{"formula": "bare m-HfO2(001) + 8.5 HF(ads)/nm² in a rearranged geometry", "case": "removal of one surface atom as H2O(g), 1.05 nm^2 surface supercell", "xc": "RPBE//r²SCAN+rVV10", "remark": "not checked against measurements; a rebuilt layer, which a real surface needn't reach; an upper bound", "lowest removal energy found among the sites, with any ligands supplied by the surface [eV]": -0.08}
{"formula": "pyrrole adsorbed on bare W(110)", "case": "intact molecule, surface coverage 0.88 nm^-2", "xc": "r²SCAN+rVV10", "shortest bond from adsorbate C to surface W [Å]": 2.19, "shortest bond from adsorbate N to surface W [Å]": 2.21, "largest change in C-C bond length on adsorption [Å]": 0.119, "largest change in C–N bond distance upon adsorption [Å]": 0.106, "largest change in N–H bond distance upon adsorption [Å]": 0.013}